Simulation summary

an antiparallel bilayer of CdCl2 on ZrSe2 in AbC BaC stacking, sites lettered from the bottom, anions in capitals, strained to a common lattice by optB86b-vdW (remark: not checked against measurements; sensitive to the choice of valence shells) => energy relative to AbC AcB stacking 9.27 meV per unit cell, interlayer spacing between the facing atomic planes 3.096 Å
a bilayer of ZrSSe (S-Zr-Se from the bottom) on ZrS2 midway between AbC AcB and AbC BaC stacking, sites lettered from the bottom, anions in capitals, strained to a common lattice by HSE06-D3(BJ) on r²SCAN+rVV10 geometries (remark: not checked against measurements; sensitive to the layer spacing, which this method didn't relax) => energy relative to AbC AcB stacking 18.71 meV per unit cell
antiparallel bilayer of MgCl2 on SnS2 with its upper layer shifted 5/6 of the cell's long diagonal from AbC CbA stacking, site labels read bottom to top with capitals for anions, layers strained to one common lattice, AbC AcB stacking at 1/3 by r²SCAN+rVV10 (remark: not checked against measurements) => energy relative to AbC AcB stacking 33.87 meV per unit cell, interlayer spacing between the facing atomic planes 3.491 Å, electrostatic potential step (vacuum above minus below) 53.2 mV
vertically stacked bilayer of SnSSe over SnSe2 (SnSSe ordered S-Sn-Se from below) at the midway point between AbC AcB and AbC BaC stacking, stacking listed bottom to top, anions in uppercase, layers strained to a common in-plane lattice constant by r²SCAN+rVV10 (remark: not checked against measurements) => energy relative to AbC AcB stacking 18.00 meV per unit cell, interlayer spacing between the facing atomic planes 3.202 Å, electrostatic potential step (vacuum above minus below) 248.8 mV
bilayer of ZrSSe (Se-Zr-S from the bottom) on ZrSSe (S-Zr-Se from the bottom) midway between AbC AcB and AbC BaC stacking, atomic planes listed from the bottom, A/B/C for anions and a/b/c for cations by HSE06-D3(BJ) on r²SCAN+rVV10 geometries (remark: not checked against measurements; sensitive to the layer spacing, which this method didn't relax) => energy relative to AbC AcB stacking 21.64 meV per unit cell
PtSSe (S-Pt-Se upward) on SnS2, AbC BaC stacked heterobilayer, stacking listed bottom to top, anions in uppercase, layers strained to a common in-plane lattice constant by r²SCAN+rVV10 (remark: not checked against measurements) => energy relative to AbC AcB stacking -0.76 meV per unit cell, interlayer spacing between the facing atomic planes 2.954 Å, electrostatic potential step (vacuum above minus below) 529.7 mV, interlayer shear mode of rigid layers 18.5 cm-1, interlayer breathing mode of rigid layers 28.6 cm-1, electron transfer from the lower layer to the upper 5.61 ×10¹² cm⁻²
HfSSe (S-Hf-Se upward) on SnS2, AbC BaC stacked heterobilayer, stacking listed bottom to top, anions in uppercase, layers strained to a common in-plane lattice constant by r²SCAN+rVV10 (remark: not checked against measurements) => energy relative to AbC AcB stacking -11.11 meV per unit cell, interlayer spacing between the facing atomic planes 3.048 Å, electrostatic potential step (vacuum above minus below) -35.8 mV, interlayer shear mode of rigid layers 16.6 cm-1, interlayer breathing mode of rigid layers 31.2 cm-1, electron transfer from the lower layer to the upper -0.78 ×10¹² cm⁻²
vertically stacked bilayer of PtSSe over PtSe2 (PtSSe ordered S-Pt-Se from below) at the midway point between AbC AcB and AbC BaC stacking, stacking listed bottom to top, anions in uppercase, layers strained to a common in-plane lattice constant by rev-vdW-DF2 (remark: not checked against measurements; sensitive to the choice of valence shells) => energy relative to AbC AcB stacking 23.26 meV per unit cell, interlayer spacing between the facing atomic planes 2.888 Å
a bilayer of HfSSe (S-Hf-Se from the bottom) in AbC BaC stacking, sites lettered from the bottom, anions in capitals by HSE06-D3(BJ) on r²SCAN+rVV10 geometries (remark: not checked against measurements; sensitive to the layer spacing, which this method didn't relax) => energy relative to AbC AcB stacking -2.74 meV per unit cell
antiparallel bilayer of CdI2-type ZnCl2 on PtS2 in AbC CbA stacking, stacking listed bottom to top, anions in uppercase, layers strained to a common in-plane lattice constant by LDA (remark: not checked against measurements) => energy relative to AbC AcB stacking 46.31 meV per unit cell, interlayer spacing between the facing atomic planes 3.595 Å, electrostatic potential step (vacuum above minus below) 78.4 mV